According to LDA on r²SCAN+rVV10 geometries, a polar Pca2_1 Hf0.5Zr0.5O2(001) slab between the (110) faces of two tungsten electrodes shorted together (8 cation planes, ordered alloy, bcc W strained to the film, abrupt single-domain model, polarization relative to cubic fluorite, pointing from bottom to top, one extra O atom between cation planes 4 and 5 from the bottom, one per 79 Å², neutral cell) (remark: not checked against measurements) has a formation energy of the inserted oxygen atom relative to O2 at 0 K, uncorrected of 0.90 eV. At the PBEsol on r²SCAN+rVV10 geometries level, a polar Pca2_1 Hf0.5Zr0.5O2(111) slab between the (0001) faces of two ruthenium electrodes shorted together (6 cation planes thick, ordered alloy, hcp Ru strained to fit the film, abrupt single-domain model, polarization counted from cubic fluorite, polarized from bottom to top, with one added O atom just under cation plane 6 from the bottom (by its place in the cubic fluorite), one per 45 Å², neutral cell) (remark: not checked against measurements; the added atom left the layer that it was put in) shows a formation energy of the inserted oxygen atom relative to O2 at 0 K, uncorrected of -3.06 eV. According to LDA on r²SCAN+rVV10 geometries, a shorted metal-ferroelectric-metal structure of Pca2_1 Hf0.5Zr0.5O2(001) with Ti-terminated TiN(111) as top and bottom electrodes (8 cation planes thick, ordered alloy, rock-salt TiN strained to fit the film, abrupt single-domain model, polarization counted from cubic fluorite, polarized from bottom to top, with one added O atom between cation planes 5 and 6 from the bottom, one per 79 Å², neutral cell) (remark: not checked against measurements; the added atom left the layer that it was put in; the film became distorted at an interface) has a formation energy of the inserted oxygen atom relative to O2 at 0 K, uncorrected of -4.74 eV.